Calculated properties

We ran PET-OMat-S (machine-learned potential) on triclinic NiPtAl₁₂ (P1̄) and found that its G_H is 29.57 GPa, its VRH-averaged elastic modulus E is 80.26 GPa, its polycrystalline Poisson's ratio ν (Hill average) is 0.357, its isotropic aggregate V_P is 5.481 km s⁻¹, its transverse elastic wave velocity in the polycrystal is 2.583 km s⁻¹ and its θ_D^el is 347.4 K.
When Ba2Pt2Pd2P3 (I-4m2) is calculated with PET-MAD-S 1.6 (machine-learned potential), the G_H is 42.58 GPa, the VRH-averaged elastic modulus E is 112.3 GPa, the C11 is 160.2 GPa, the C12 is 71.82 GPa, the C13 is 74.94 GPa and the C33 is 162.6 GPa.
When cubic LiTiIrSi (F4̄3m) is calculated with MACE-MPA-0 (machine-learned potential), the G_H is 86.37 GPa, the VRH-averaged elastic modulus E is 227.3 GPa, the C11 is 280.3 GPa, the C12 is 168.6 GPa, the C44 is 115.7 GPa and the polycrystalline Poisson's ratio ν (Hill average) is 0.316.
When cubic VMnFeAl (F4̄3m) is calculated with MACE-MPA-0 (machine-learned potential), the G_H is 96.31 GPa, the VRH-averaged elastic modulus E is 246.9 GPa, the C11 is 295.0 GPa, the C12 is 135.2 GPa, the C44 is 109.1 GPa and the polycrystalline Poisson's ratio ν (Hill average) is 0.282.